Computed values

Q: What does r²SCAN+rVV10 give for a Mo-for-vanadium substitution (Mo_{V}) (site 1 of 3) in V5Al intermetallic (space group C2/m) (site fraction 1/20)?
A: The density of states within about 0.4 eV of the Fermi level is 1.001 states/eV per atom.

Task: estimate the DFT (r2SCAN) result for TaRuCoAl intermetallic (space group F-43m).
Answer: density of states within about 0.4 eV of the Fermi level 0.344 states/eV per atom, spin polarisation near the Fermi level 96.71 % and largest spin moment on one atom 1.165 μB

Q: What does rev-vdW-DF2 give for TaW4Mo intermetallic (space group P2_1/m)?
A: The density of states within about 0.4 eV of the Fermi level is 0.425 states/eV per atom.

Task: estimate the DFT (r2SCAN) result for a neutral vacancy on the Pd sublattice (V_{Pd}) in UPdSn intermetallic (space group P6_3/mmc) (simulation box of 36 atoms).
Answer: density of states within about 0.4 eV of the Fermi level 0.808 states/eV per atom, spin polarisation near the Fermi level 50.73 %, net spin moment of the cell 37.01 μB and largest spin moment on one atom 2.534 μB

Task: estimate the hybrid DFT (HSE06) result for a neutral W vacancy (site 2 of 2) in TiNb2WC2 (space group Pm) (24-atom cell).
Answer: density of states within about 0.4 eV of the Fermi level 0.384 states/eV per atom

Task: estimate the hybrid DFT (HSE06) result for a neutral vacancy on the Au sublattice (v_{Au}) in V6IrAu intermetallic (space group Pm-3) (simulation box of 32 atoms).
Answer: density of states within about 0.4 eV of the Fermi level 0.833 states/eV per atom

Q: What does DFT (r2SCAN) give for ordered Hf0.6Zr0.4N (space group I4/mmm)?
A: The density of states within about 0.4 eV of the Fermi level is 0.316 states/eV per atom.

Q: What does SOGGA give for ScGe (scandium germanide) (space group C2/c)?
A: The density of states within about 0.4 eV of the Fermi level is 0.514 states/eV per atom.